Computed values

Within HSE06+D3, AgCaISe [R$\bar{3}$m] (constrained to the CaAgTeI lattice) is found to have a lowest optical phonon at the zone centre (negative if imaginary) of 21.64 cm⁻¹.

Within PET-MAD-S 1.6 (machine-learned potential), AuCu$_6$Si [P$\bar{6}$m2] is found to have a lowest optical phonon at the zone centre (negative if imaginary) of 70.99 cm⁻¹.

Al$_3$As$_3$Ga$_2$Sb$_2$ [Imm2] (ε$_{biax}$ = -1.5% in the (001) plane) was studied in MACE-MPA-0+D3(BJ) (machine-learned potential), where its lowest optical phonon at the zone centre (negative if imaginary) equals 51.43 cm⁻¹.

Within MACE-MPA-0+D3(BJ) (machine-learned potential), CsCl3 [R-3m] is found to have a lowest optical phonon at the zone centre (negative if imaginary) of 53.15 cm⁻¹.

GeSSe$_5$Sn$_2$ [P3m1] (applied [11$\bar{2}$0]–[1$\bar{1}$00] shear of +3.6%) was studied in PET-MAD-S 1.6+D3(BJ) (machine-learned potential), where its lowest optical phonon at the zone centre (negative if imaginary) equals 10.08 cm⁻¹.

AlAsIn$_3$N$_3$ [Cm] (constrained to the Ga$_3$AlN$_3$As lattice) was studied in MACE-MPA-0 (machine-learned potential), where its lowest optical phonon at the zone centre (negative if imaginary) equals 17.88 cm⁻¹.

Within PBEsol, C$_2$TiW$_2$ [Immm] is found to have a lowest optical phonon at the zone centre (negative if imaginary) of 159.1 cm⁻¹, an electron-phonon coupling constant λ of 0.410 and an electrons' mean free path at 300 K of 6.524 nm.

HfMoN$_4$Ti$_2$ [Pmmm] was studied in PBEsol, where its lowest optical phonon at the zone centre (negative if imaginary) equals -163.5 cm⁻¹.

NiTa$_2$W$_3$ [R$\bar{3}$m] was studied in MACE-MPA-0 (machine-learned potential), where its lowest optical phonon at the zone centre (negative if imaginary) equals 64.78 cm⁻¹.

Within rVV10, Hf₂ReS₃Te₃ [P3m1, no. 156] is found to have a lowest optical phonon at the zone centre (negative if imaginary) of 16.18 cm⁻¹.

Within PET-MAD-S 1.6 (machine-learned potential), CsRbCa2As2 [P4mm] is found to have a lowest optical phonon at the zone centre (negative if imaginary) of 48.43 cm⁻¹, a mean lattice thermal conductivity at 300 K of 1.402 W/(m K), a lattice thermal conductivity across the c axis at 300 K of 1.788 W/(m K), a lattice thermal conductivity along the c axis at 300 K of 0.630 W/(m K) and a mean lattice thermal conductivity at 300 K with a single isotope of each element of 1.418 W/(m K).

BaMgBiH [P4/nmm] was studied in HSE06, where its lowest optical phonon at the zone centre (negative if imaginary) equals 54.86 cm⁻¹.

Within PBEsol, Ga$_2$In$_5$P$_7$ [I$\bar{4}$m2] (constrained to the In$_5$Ga$_2$As$_7$ lattice) is found to have a lowest optical phonon at the zone centre (negative if imaginary) of 43.13 cm⁻¹.

O$_4$SbTa [I4$_1$/a] was studied in r2SCAN, where its lowest optical phonon at the zone centre (negative if imaginary) equals -111.3 cm⁻¹, its mean electronic relative permittivity equals 6.443, its long-wavelength refractive index (mean over directions) equals 2.538 and its birefringence (extraordinary less ordinary index) equals -0.176. As measured, O4SbTa (stibiotantalite, Pna21) has a refractive index of 2.39 (single crystal, at 589 nm, least principal value) and a size of the birefringence of 0.08 (single crystal, at 589 nm).

MoNi$_2$Ru [P4/mmm] was studied in MACE-MPA-0 (machine-learned potential), where its lowest optical phonon at the zone centre (negative if imaginary) equals 110.0 cm⁻¹.

Al3PAsSb [P3m1] (+2.4% biaxial strain in the (11-20) plane) was studied in r2SCAN, where its lowest optical phonon at the zone centre (negative if imaginary) equals 60.88 cm⁻¹, its mean lattice thermal conductivity at 300 K equals 33.02 W/(m K), its lattice thermal conductivity across the c axis at 300 K equals 38.53 W/(m K), its lattice thermal conductivity along the c axis at 300 K equals 21.99 W/(m K) and its mean lattice thermal conductivity at 300 K with a single isotope of each element equals 33.72 W/(m K).

Within LDA, TaPt [Cmcm] (+3% biaxial strain in the (010) plane) is found to have a lowest optical phonon at the zone centre (negative if imaginary) of 72.90 cm⁻¹.

SC16 gallium arsenide (ε$_{biax}$ = +1.5% in the (111) plane) was studied in GFN1-xTB (tight binding), where its lowest optical phonon at the zone centre (negative if imaginary) equals 51.63 cm⁻¹.

Ga$_5$InPSb$_5$ [Pmm2] was studied in r2SCAN, where its lowest optical phonon at the zone centre (negative if imaginary) equals 36.62 cm⁻¹, its mean lattice thermal conductivity at 300 K equals 11.41 W/(m K) and its mean lattice thermal conductivity at 300 K with a single isotope of each element equals 11.56 W/(m K).

Within PBEsol, AlCu$_2$InS$_2$Se$_2$ [C2] is found to have a lowest optical phonon at the zone centre (negative if imaginary) of 60.57 cm⁻¹.

AlMg$_4$Pd [I422] was studied in HSE06, where its lowest optical phonon at the zone centre (negative if imaginary) equals 113.2 cm⁻¹.

Within PET-OMat-S (machine-learned potential), Ca$_2$Ni$_3$ [P$\bar{3}$m1] (constrained to the Sr$_2$Ni$_3$ lattice) is found to have a lowest optical phonon at the zone centre (negative if imaginary) of 84.52 cm⁻¹.

Cd$_3$Ni$_2$ [P$\bar{3}$m1] was studied in PET-OMat-S (machine-learned potential), where its lowest optical phonon at the zone centre (negative if imaginary) equals 84.22 cm⁻¹.

Within HSEsol, L12 GeMn$_3$ [Pm$\bar{3}$m] (ε$_{biax}$ = -1% in the (001) plane) (remark: doubtful) is found to have a lowest optical phonon at the zone centre (negative if imaginary) of 159.1 cm⁻¹.